Calculated properties

| crystal | space group | system | theory | result |
|---|---|---|---|---|
| FeB-type HfSi | Pnma | +2.25% shear strain between [010] and [100] | HSE12s | electronic density of states near the Fermi level (within about 0.2 eV) 0.179 states/eV per atom; strain-induced change in total energy 4.307 meV per atom; stress in shear 3.601 GPa |
| Zr2VZn | P4/mmm | - | HSE06 hybrid DFT | electronic density of states near the Fermi level (within about 0.2 eV) 0.960 states/eV per atom; average Fermi velocity 3.666 10⁵ m/s |
| Mo1 N4 Ti3 | P-6m2, No. 187 | - | DFT (PBEsol) | electronic density of states near the Fermi level (within about 0.2 eV) 0.660 states/eV per atom; arithmetic mean of the Voigt and Reuss shear moduli 190.2 GPa; Young's modulus E in the Hill approximation 472.5 GPa; single-crystal elastic constant C11 530.2 GPa; single-crystal elastic constant C12 213.6 GPa; single-crystal elastic constant C13 113.8 GPa |
| Al5 Pt1 Ti1 | P4/mmm, No. 123 | - | DFT-LDA | electronic density of states near the Fermi level (within about 0.2 eV) 0.495 states/eV per atom |